Simulation summary

Ru(0001) (clean surface), reaction Hf(OtBu)4 → C16H35HfO4* + H* (by C-H scission; Hf(OtBu)4 = tetrakis(tert-butoxo)hafnium) at a full inhibitor layer of (dimethylamino)trimethylsilane (bound by SiMe3(NMe2) → SiC5H14N* + ½ H2; 1.9 per nm²), supercell area of 1.57 nm² / r2SCAN+rVV10 (remark: not checked against measurements; an unconfirmed saddle; the inhibitors move aside, over an unknown barrier) / ΔE‡ (from the adsorbed state) 1.32 eV
amorphous SiO2 with 4.1 OH per nm², carrying the product of O-H* + CoCp2 → O-Co(C5H5)* + CpH, reaction Co(C5H5)* + H2 → CoH(C5H5)* + H* (with that H on an atom that held the fragment), 1.45 nm² cell / ωB97M-V//r2SCAN+rVV10 (remark: not checked against measurements; a spin crossing wasn't calculated; an unconfirmed saddle; one patch of a glass that a learned potential made; the precursor's own reaction is doubtful; the slab has a lower form) / ΔE‡ (from the adsorbed state) 1.01 eV / E_TS − E(separated reactants) 0.95 eV
amorphous Si3N4 with 4.3 NH2 and 4.3 NH per nm², reaction [C5H7O2]* + Mo(C6H6)2 → [C5H7O2]Mo(C6H6)* + C6H6 at a full inhibitor layer of acetylacetone (enol) (bound by Hacac + NH2* → C5H7O2* + NH3; 3.4 per nm²), less one molecule per cell,, 1.16 nm² cell / HSE06-D3(BJ)//r2SCAN+rVV10 (remark: not checked against measurements; from a constrained structure, not a true saddle; its edge-sharing tetrahedra may be unusually reactive; one patch of a glass that a learned potential made; the slab has a lower form) / ΔE‡ (from the adsorbed state) 1.65 eV
bare C54-TiSi2(001), reaction Hf(MeCp)2Me(OMe) → Hf(MeCp)2(OMe)* + Me* (Hf(MeCp)2Me(OMe) = methoxo(methyl)bis(methylcyclopentadienyl)hafnium), 1.57 nm² cell / RPBE//r2SCAN+rVV10 (remark: r2SCAN+rVV10 missed its lab check on barriers; a lower, reacted state exists; the saddle may be that of another motion; the slab has a lower form) / ΔE‡ (from the adsorbed state) 0.47 eV
wurtzite CoO(0001) with 5.7 bridging OH per nm² (a model of cobalt's native oxide), carrying the product of Mo(CO)6 → Mo(CO)5* + CO, reaction Mo(CO)5* + H2 → Mo(CO)4(H2)* + CO, supercell area of 1.40 nm² / r2SCAN+rVV10 (remark: not checked against measurements; a lower path may exist; the ligand could probably leave far faster unaided) / ΔE‡ (from the adsorbed state) 0.72 eV / E_TS − E(separated reactants) 0.59 eV
Cu(111) (clean surface), reaction CoCp(CO)2 → Co(C5H5)(CO)* + CO* (CoCp(CO)2 = dicarbonyl(cyclopentadienyl)cobalt), supercell area of 0.88 nm² / optB88-vdW//r2SCAN+rVV10 (remark: r2SCAN+rVV10 missed its lab check on barriers; a structure isn't fully relaxed) / ΔE‡ (from the adsorbed state) 0.32 eV / E_TS − E(separated reactants) -0.64 eV
amorphous Al2O3 film surface with an areal OH density of 7.2/nm², reaction Ru(dmpd)2 → Ru(dmpd)* + dmpd* (Ru(dmpd)2 = bis(2,4-dimethylpentadienyl)ruthenium), supercell area of 2.22 nm² / r2SCAN+rVV10 (remark: this method missed its lab check on barriers; a higher saddle may lie on the way; an approximate top, which may be no true saddle; one patch of a glass that a learned potential made; other bonds change too; the slab has a lower form) / ΔE‡ (from the adsorbed state) 2.83 eV / E_TS − E(separated reactants) 1.66 eV
adsorbate-free (111) surface of CoSi2 whose outermost trilayer is Si-Co-Si, reaction aniline → C6H6N* + H* (by C-H scission), supercell area of 1.10 nm² / optB88-vdW//r2SCAN+rVV10 (remark: r2SCAN+rVV10 missed its lab check on barriers) / ΔE‡ (from the adsorbed state) 1.06 eV / E_TS − E(separated reactants) -0.01 eV
Si(110) covered by a monolayer of hydrogen (one atom bound to each uppermost Si), reaction Ru(tmm)(CO)3 → Ru(tmm)(CO)2* + CO (Ru(tmm)(CO)3 = tricarbonyl(trimethylenemethane)ruthenium), supercell area of 1.25 nm² / ωB97M-V//r2SCAN+rVV10 (remark: r2SCAN+rVV10 missed its lab check on barriers) / ΔE‡ (from the adsorbed state) 1.70 eV / E_TS − E(separated reactants) 1.26 eV
bare TiN(100), reaction C2H5S* → C2H4 + S* + H* at a full inhibitor layer of diethyl sulfide (bound by Et2S → C2H5S* + C2H5*; 2.2 per nm²), 1.78 nm² cell / r2SCAN+rVV10 (remark: this method missed its lab check on layers' densities and losses) / activation energy barrier 1.96 eV / reaction energy to the adsorbed products 1.52 eV / E_rxn, separated final state 1.98 eV / energy of desorption of the volatile product 0.47 eV
amorphous HfO2 film surface with an areal OH density of 6.7/nm², reaction O-H* + Hf(NEtMe)4 → O-Hf(NEtMe)3* + HNEtMe (Hf(NEtMe)4 = tetrakis(ethylmethylamido)hafnium), supercell area of 1.19 nm² / optB88-vdW//r2SCAN+rVV10 (remark: r2SCAN+rVV10 missed its lab check on barriers; crowded by its periodic images; includes a rearrangement of the surface; one patch of a glass that a learned potential made) / ΔE‡ (from the adsorbed state) 0.05 eV
disordered RuO2 layer on Ru(0001), with 3.8 OH per nm² (a model of ruthenium's native oxide), carrying the product of O-H* + RuO4 → O-RuO3(OH)*, reaction RuO3(OH)* + H2 → (RuO3(OH)·H2)* (with its H-H bond parted), 1.57 nm² cell / rev-vdW-DF2//r2SCAN+rVV10 (remark: not checked against measurements; its electronic state is in doubt; one patch of a glass that a learned potential made; the reference surface relaxed to a lower form; the surface rearranged as it relaxed) / ΔE‡ (from the adsorbed state) 0.87 eV / E_TS − E(separated reactants) 0.89 eV / ΔE_rxn (separated reactants → adsorbed products) -1.69 eV
bare WC(0001), ending in W, reaction Ru(dmbd)(CO)3 → C9H9O3Ru* + H* (by C-H scission; Ru(dmbd)(CO)3 = tricarbonyl(2,3-dimethylbutadiene)ruthenium), 0.88 nm² cell / optB88-vdW//r2SCAN+rVV10 (remark: r2SCAN+rVV10 missed its lab check on barriers; a lower path may exist; crowded by its periodic images) / ΔE‡ (from the adsorbed state) 0.93 eV / E_TS − E(separated reactants) -4.07 eV
Cu2O(100) with 5.6 bridging OH per nm² (a model of copper's native oxide), carrying the product of Ru(C6H6)(chd) → C12H13Ru* + H* (by C-H scission, and then H2O leaves to the gas, taking the surface's OH with it), reaction Ru(chd)(C6H5)* + H2 → Ru(C6H5)(H2)* + chd (with the co-reactant's H-H bond parted), supercell area of 1.43 nm² / HSE06-D3(BJ)//r2SCAN+rVV10 (remark: not checked against measurements; a higher saddle may lie on the way; a lower path may exist; an unconfirmed saddle; the precursor's own reaction is doubtful; the saddle may be that of another motion) / ΔE‡ (from the adsorbed state) 1.27 eV / E_TS − E(separated reactants) 1.15 eV
Ta(110) (clean surface), reaction SiMe3(NMe2) → SiMe3* + NMe2* (SiMe3(NMe2) = (dimethylamino)trimethylsilane), supercell area of 1.23 nm² / rev-vdW-DF2//r2SCAN+rVV10 (remark: r2SCAN+rVV10 missed its lab check on barriers; a higher saddle may lie on the way; an unconfirmed saddle) / ΔE‡ (from the adsorbed state) 0.56 eV / E_TS − E(separated reactants) -0.38 eV
amorphous WO3 with an OH density of 4.1 nm⁻², as a model of native W oxide, reaction C2H5O* + H2 → EtOH + H* at a full inhibitor layer of ethanol (bound by EtOH + OH* → C2H5O* + H2O; 3.4 per nm²), supercell area of 1.46 nm² / r2SCAN+rVV10 (remark: this method missed its lab check on layers' densities and losses; one patch of a glass that a learned potential made) / ΔE‡ (from the adsorbed state) 1.97 eV / E_TS − E(separated reactants) 1.88 eV / ΔE_rxn (separated reactants → adsorbed products) 1.02 eV / reaction energy from the separated reactants to the separated products 1.18 eV / energy of desorption of the volatile product 0.16 eV
NH2/OH/NH-terminated amorphous Si2N2O (1.7, 3.4 and 3.4 groups/nm², respectively), reaction O-H* + MoOCl4 → O-MoCl4(OH)*, supercell area of 1.18 nm² / HSE06-D3(BJ)//r2SCAN+rVV10 (remark: r2SCAN+rVV10 missed its lab check on barriers; a lower path may exist; its edge-sharing tetrahedra may be unusually reactive; one patch of a glass that a learned potential made; the slab has a lower form) / ΔE‡ (from the adsorbed state) 1.19 eV / E_TS − E(separated reactants) -0.06 eV
clean c-TaN(100), distorted, reaction HfCp(OMe)3 → C8H13HfO3* + H* (by C-H scission, with the H going to the surface's N; HfCp(OMe)3 = (cyclopentadienyl)trimethoxohafnium), supercell area of 1.54 nm² / RPBE//r2SCAN+rVV10 (remark: r2SCAN+rVV10 missed its lab check on barriers; its electronic state is in doubt; the ideal slab's distortion is peculiar to this cell) / ΔE‡ (from the adsorbed state) 1.71 eV
O-precovered Mo(110) (θ = 0.5 ML, threefold hollows, 2×1 structure), reaction Ru(tmm)(CO)3 → Ru(CO)3* + tmm* (Ru(tmm)(CO)3 = tricarbonyl(trimethylenemethane)ruthenium), supercell area of 1.12 nm² / r2SCAN+rVV10 (remark: this method missed its lab check on barriers; a lower, reacted state exists; crowded by its periodic images) / ΔE‡ (from the adsorbed state) 0.45 eV
H-terminated Si0.5Ge0.5(100)-(2×1) (one H per dimer atom), reaction RuCp2 → Ru(C5H5)* + C5H5* (RuCp2 = bis(cyclopentadienyl)ruthenium), supercell area of 1.22 nm² / rev-vdW-DF2//r2SCAN+rVV10 (remark: r2SCAN+rVV10 missed its lab check on barriers; a lower path may exist; one random arrangement of the alloy; other bonds change too; the saddle covers only part of the step) / ΔE‡ (from the adsorbed state) 2.85 eV / E_TS − E(separated reactants) 2.32 eV
(0001)-oriented hexagonal La2O3 with a hydroxyl-terminated surface carrying 10.0 OH sites per nm², reaction Hf(NMe2)4 → Hf(NMe2)3* + NMe2* (Hf(NMe2)4 = tetrakis(dimethylamido)hafnium), supercell area of 1.20 nm² / ωB97M-V//r2SCAN+rVV10 (remark: r2SCAN+rVV10 missed its lab check on barriers; a lower path may exist; includes a rearrangement of the surface; the slab has a lower form; the surface has many forms, and lower ones may exist) / ΔE‡ (from the adsorbed state) 1.46 eV
bare NiAl(110), reaction HfCp(NMe2)3 → C11H22HfN3* + H* (by C-H scission; HfCp(NMe2)3 = (cyclopentadienyl)tris(dimethylamido)hafnium), 0.92 nm² cell / RPBE//r2SCAN+rVV10 (remark: r2SCAN+rVV10 missed its lab check on barriers; crowded by its periodic images) / ΔE‡ (from the adsorbed state) 0.81 eV
W(110) (clean surface), reaction C8H17S* → C8H17* + S* at a full inhibitor layer of 1-octanethiol (bound by OctSH → C8H17S* + ½ H2; 6.1 per nm²), supercell area of 1.48 nm² / rev-vdW-DF2//r2SCAN+rVV10 (remark: r2SCAN+rVV10 missed its lab check on layers' densities and losses) / activation energy barrier 0.62 eV
amorphous MoO3 with an OH density of 4.1 nm⁻², as a model of native Mo oxide, reaction Ru(EtCp)2 → C14H17Ru* + H* (by C-H scission; Ru(EtCp)2 = bis(ethylcyclopentadienyl)ruthenium) at a full inhibitor layer of ethanol (bound by EtOH + OH* → C2H5O* + H2O; 3.4 per nm²), less one molecule per cell,, supercell area of 1.46 nm² / optB88-vdW//r2SCAN+rVV10 (remark: not checked against measurements; from a constrained structure, not a true saddle; its electronic state is in doubt; one patch of a glass that a learned potential made; the adsorbed precursor is ionized, so this holds only at about one per cell) / ΔE‡ (from the adsorbed state) 1.41 eV